monoclinic ordered Sb2Te2Se0.5S0.5 (P2/m, No. 10) was studied in rVV10 (remark: without LO-TO splitting), where its top zone-centre optical mode equals 171 1/cm. rhombohedral zinc metagermanate (R-3, No. 148) (lattice fixed to that of ZnSnO3) was studied in hybrid DFT (HSE06), where its calculated smallest direct gap equals 2.848 eV. tetragonal ordered CdCuAs0.75P0.25 (I4mm, No. 107) was studied in DFT (PBEsol), where its formation energy per atom equals 0.00 eV atom⁻¹. monoclinic Ag3NbS2TeSe (Cm, No. 8) (under biaxial strain of +2% in the (001) plane, other dimensions fixed) was studied in SevenNet-0 (machine-learned potential), where its strain energy per atom equals 3.305 meV per atom and its ⟨σ∥⟩ (tension positive) equals 0.842 GPa. orthorhombic cadmium metaborate (Cccm, No. 66) ([100] axis strained uniaxially by +0.8%) was studied in r²SCAN+D3(BJ)-ATM, where its strain energy per atom equals 0.874 meV per atom and its tension-positive uniaxial stress equals 3.766 GPa. Within MACE-MPA-0 (machine-learned potential), tetragonal LaRhP (I41md, No. 109) (ε = -2.4% along [110], all other strain components zero) (remark: without LO-TO splitting) is found to have a top zone-centre optical mode of 278 1/cm. hexagonal Sc3PtZn3Si2 (P-62m, No. 189) was studied in DFT (PBEsol), where its mean atomic volume equals 16.4 Å3/atom. tetragonal V4NbGe4 (I4/m, No. 87) was studied in DFT (PBEsol), where its density of states within about 0.2 eV of the Fermi energy equals 0.875 states/eV per atom.